Calculated properties

Q: What does ωB97X-D3(BJ) give for the gas-phase protolysis W((CH3)3CN)2(N(CH3)2)2 + HCOOH → W((CH3)3CN)2(N(CH3)2)(HCOO) + HN(CH3)2?
A: The entropy change from separated reactants to the transition state on the singlet potential energy surface at 298 K and 1 bar is -199.7 J/(mol K) and the vibrational zero-point component of Δ‡H on the singlet PES referenced to the separated reactants is 2.3 kJ/mol.

Task: estimate the harmonic transition-state theory on r2SCAN+rVV10//rev-vdW-DF2 result for the elementary step CH₂CCH* → CH₂CC* + H* on the Al/Cu-terminated θ-CuAl₂(101) surface (remark: the same calculation in rev-vdW-DF2 missed its lab check on barriers).
Answer: log10(kf/s⁻¹) at 200 °C -2.5, log10(kf/s⁻¹) at 300 °C 0.3, log10(kf/s⁻¹) at 400 °C 2.3 and log10(k_rev/s⁻¹) at 300 °C, per site at unit coverages 3.5

Q: What does HSE06 on r2SCAN geometries give for an O atom (bonded to 3 In and 1 Ga; to 2 In and 1 Ga without the defect; 2.42 Å from the defect) at interstitial H (charge -1; as a hydroxyl; nearest metals Ga at 2.3 Å, Ga at 2.5 Å, In at 2.5 Å, Ga at 2.9 Å and In at 3.0 Å) in amorphous oxide of In and Ga in the atomic ratio 1:2 (remark: such values missed their lab check; a learned potential made the glass; metals trap two of the electrons, and in HSE06 such forms are almost never as stable as charge +1; includes a lasting rearrangement of the glass)?
A: The ¹⁷O NMR quadrupolar coupling parameter C_Q is -4.05 MHz.

Q: What does r2SCAN give for an O atom (bonded to 2 In and 1 Zn; 2.96 Å from the defect) at interstitial H (charge -1; as H on metal; nearest metals In at 1.8 Å, Zn at 1.9 Å, In at 2.8 Å, Zn at 2.9 Å and In at 2.9 Å) in amorphous In-Zn oxide (In:Zn = 5:1) (remark: not checked against measurements; a learned potential made the glass; usually not the lowest form at this charge; without the cell's charged background, about 0.2 eV higher per unit of positive charge; with the core hole its sign may differ)?
A: The O 1s binding energy shift in the initial-state approximation, relative to the O mean in the pristine film is -0.54 eV and the initial-state O 1s core-level shift (CLS) from the same atom's binding energy in the pristine structure is -0.27 eV.

Q: What does r2SCAN-D4/SMD//B3LYP-D4 give for the aqueous reaction H14F2Si10 (SMILES F[Si]1(F)[SiH]2[SiH2][SiH]3[SiH2][SiH]([SiH2]2)[SiH2][SiH]1[SiH2]3) + S(O)2(OH)(OOH) → H14F2OSi10 (SMILES F[Si]1(F)O[SiH]2[SiH2][SiH]3[SiH2][SiH]([SiH2]2)[SiH2][SiH]1[SiH2]3) + H2SO4 (undissociated molecules at 1 mol/L in pure water, no explicit solvent) (remark: checked against only a few measurements)?
A: The reaction free energy at 25 °C is -523.7 kJ/mol.

Q: What does r2SCAN+rVV10 give for the etch step (*Ge)(*GeF)GeF2 + Br(g) → (*Ge)GeBrF2 + *GeF• (Br• breaking the Ge-Ge chain bond; once the site has reacted with 1 F2) on F-terminated Ge(110) with one F per top-layer Ge atom (1.36 nm² slab cell)?
A: The equilibrium length of the newly formed Ge-Br bond in the optimized product structure is 2.28 Å.

Q: What does HSE06 on r2SCAN geometries give for amorphous Si₄O₅N₂ with one added Ag atom (Fermi level in the centre of the gap) (remark: not checked against measurements; a learned potential made the glass)?
A: The most stable charge state is 1 e.

Q: What does HSE06 give for B on Ga's site next to Mn on Ga's site in wurtzite GaN (space group P63mc) (in its lowest form at each charge) (remark: not checked against measurements)?
A: The change in defect formation energy at -1.5% volumetric strain under hydrostatic deformation, charge state 0 is -236 meV, the change in defect formation energy at +1.5% volumetric strain under hydrostatic deformation, charge state 0 is 225 meV, the change in defect formation energy at -2% biaxial strain in the (001) plane for charge state 0 is -499 meV, the change in defect formation energy at +2% biaxial strain in the (001) plane for charge state 0 is 356 meV, the strain-induced shift in formation energy for the lowest-energy defect orientation, uniaxial stress along [100], -1% strain, q = 0 is -106 meV and the strain-induced shift in formation energy for the lowest-energy defect orientation, uniaxial stress along [100], +1% strain, q = 0 is 29 meV.